[r2SCAN with HSE06 band edges] CuHf2LaN4 (space group Cmcm), Nb_Hf center: unpaired electron count at charge +1 = 0.00, unpaired electron count at charge 0 = 1, unpaired electron count at charge -1 = 0.00
[DD-RSH-CAM] barium magnesium carbonate (BaMg(CO3)2) (space group R-3), Li_Mg center (remark: further charges may be stable): charge-state transition level (−1/0) referenced to the VBM = 2.06 eV, charge-state transition level (−1/0) under the CBM = 6.97 eV
[r2SCAN] diamond cubic silicon, (P_Si–C_i) defect complex: pairing energy for P_Si^{+1} + C_i^{0} -> (P_Si–C_i)^{+1} (> 0 is attractive) = 0.28 eV, pairing energy for P_Si^{+1} + C_i^{-1} -> (P_Si–C_i)^{0} (> 0 is attractive) = 0.95 eV
[HSE06] MgGa2SnAs4 (space group I-42m), (110) surface, ending in half a plane of Ga2As2 over MgSnAs2, from the bulk band edges: VBM depth below vacuum = 5.07 eV
[r2SCAN+rVV10] Ag2P2O5F2 (space group C2/c): computed lowest direct bandgap = 2.47 eV
[r2SCAN+rVV10] PSbSnZn (space group Cc), (010) face, terminated by SnSb over P: offset of the empty surface band minimum below the bulk CBM = 0.23 eV, isotropic part of the surface stress tensor (positive for tension) = 0.6 N/m
[r2SCAN+rVV10] ScHf3Se8 (space group C2/m): DOS at the Fermi level (SOC included) = 0.25 per eV per atom
[r2SCAN+rVV10] C28H22CuN8O6 (space group P-1), (101) surface, ending in H (out of CuH6O2) over H (out of H2O), CH (out of C2H3), CN (out of C2N), N, C2H (out of C3H2), half a plane of C, CH, half a plane of C, N, CH (out of C3H2), C2N, C (out of C2N), CH2 (out of C2H3), C, CO, HO (out of H2O), CuH5O2 (out of CuH6O2) and H2O: displacement of surface hydrogen atoms away from the middle of the slab = 0.10 Å
[r2SCAN+rVV10 with HSE06 band edges] AlCu2InTe4 (space group I-4), Vac_In center, at the allowed chemical potentials that minimize its formation energy (remark: further charges may be stable): ΔEf(q = 0) with the Fermi energy at the VBM = 2.29 eV, ΔEf(q = -1) with the Fermi energy at the VBM = 2.34 eV, ΔEf(q = -2) with the Fermi energy at the VBM = 2.71 eV, ΔEf(q = -3) with the Fermi energy at the VBM = 3.45 eV
[r2SCAN] LiNa3O7P2 (space group C2221), (010) face, terminated by Li over half a layer of Na and 2 O, from the bulk band edges: CBM depth below vacuum = -0.21 eV
[r2SCAN] B2Fe4MnSi (space group I4/mcm), (001) face, terminated by Si over 2 Fe: E_vac − EF = 4.86 eV
[PBE0] monoclinic zirconia (space group P21/c), (Al_Zr–Cl_O) defect complex: pairing energy for Al_Zr^{-1} + Cl_O^{+1} -> (Al_Zr–Cl_O)^{0} (> 0 is attractive) = 1.76 eV, pairing energy for Al_Zr^{-1} + Cl_O^{0} -> (Al_Zr–Cl_O)^{-1} (> 0 is attractive) = 1.54 eV
[HSE06] wurtzite aluminum nitride (space group P63mc), (B_Al–N_i) defect complex: charge-state transition level (−1/0) referenced to the VBM = 2.75 eV, charge-state transition level (−1/0) under the CBM = 2.85 eV
[r2SCAN with HSE06 band edges] monoclinic YAM, O_i center, at the allowed chemical potentials that minimize its formation energy: midgap formation energy = 0.63 eV
[r2SCAN with HSE06 band edges] β-CdP2 (space group P43212), Ge on P's site, site 8b at 0.19 0.71 0.43, in the growth that favours it most: ΔEf(q = +1) with the Fermi energy at the VBM = 0.73 eV, ΔEf(q = 0) with the Fermi energy at the VBM = 1.04 eV, ΔEf(q = -1) with the Fermi energy at the VBM = 1.83 eV
[HSE06] 2H-tungsten diselenide, (Re_W–Vac_W) defect complex (remark: the donor level of Re_W is probably too deep): pairing energy for p-type limit, EF = Ev (> 0 is attractive) = 0.13 eV, pairing energy for EF = Ev + Eg/2 (> 0 is attractive) = 0.83 eV, pairing energy for n-type limit, EF = Ec (> 0 is attractive) = 1.03 eV, pairing energy for neutral defects (> 0 is attractive) = 1.22 eV